Calculated properties

formula & symmetry & functional & result \\
\hline
Dy$_{2}$Mn$_{2}$O$_{7}$ & Fd$\bar{3}$m & r²SCAN & modulus of elasticity in shear 123 GPa; Young's modulus 310 GPa \\
CsGaTeS & C2/c & r²SCAN & formation energy from the elements -1.1 eV per atom \\